First-principles data

crystal	case	functional	remark	calculated E$_{C}$ − E$_{V}$ of the undoped host [eV]	calculated dopant-induced band-gap change ΔE$_{g}$ between host-derived band edges [eV]
SiGe:N (F-43m, N_N = 7.3×10²⁰ cm⁻³, 3.12% of Si sites)	ordered alloy supercell, periodic charge-neutral doping, pristine r2SCAN lattice constants, SOC not included	HSE06 on r2SCAN geometries	not checked against measurements	1.091	0.095